Computed values

[WC] orthorhombic SrAgPO₄ (Cmcm, orthorhombic): electron band mass = 0.40 m_e
[DFT-PBEsol] Ba2AuN (R-3m): electron band mass = 0.20 m_e
[hybrid DFT (HSE06)] tetragonal ordered Mg₀.₅Hg₀.₅S (I-42d, tetragonal): electron band mass = 0.21 m_e
[DFT (r2SCAN)] tetragonal Ba₂In₂O₅ (barium indate) (P4/mmm, tetragonal): electron band mass = 0.21 m_e